DFT results

## initially bare Mo(110), then modified (added F: 3.6 per nm²), recoil ejection of F from the surface, kick along the outward normal to the F atom, which has 3 F-Mo bonds to the surface and is outermost, 0.84 nm² cell at 0 K, one trajectory after a recoil of 5.69 eV
r2SCAN molecular dynamics results
remark: the fragment may still share charge with the slab where its flight was stopped
outward normal displacement of F at t = 7.26 fs: 0.54 Å
outward normal displacement of F at t = 15.44 fs: 1.07 Å
outward normal displacement of F at t = 23.42 fs: 1.51 Å
outward normal displacement of F at t = 34.85 fs: 2.04 Å
outward normal displacement of F at t = 48.52 fs: 2.57 Å
outward normal displacement of F at t = 61.16 fs: 3.02 Å

## hydroxylated monoclinic HfO2(001), with 7.6 bridging OH per nm², then modified (OH replaced by F: 0.9 per nm²), recoil ejection of F from the surface, 1.06 nm² slab at 0 K, F launched at 9.518 eV along the outward normal from 0.60 Å below the top atom, 2 bonds to substrate Hf, single run
r2SCAN molecular dynamics results
remark: the fragment may still share charge with the slab where its flight was stopped
outward normal displacement of F at t = 48.25 fs: 3.56 Å
outward normal displacement of F at t = 57.25 fs: 4.07 Å